First-principles data

r²SCAN+rVV10 gives monoclinic Bi5 Pt2 Sr4 (P2/m) a formation energy of -0.81 eV per atom.
r2SCAN gives orthorhombic Au3 Fe2 Pd3 (Pmmm) a formation energy of -0.09 eV per atom.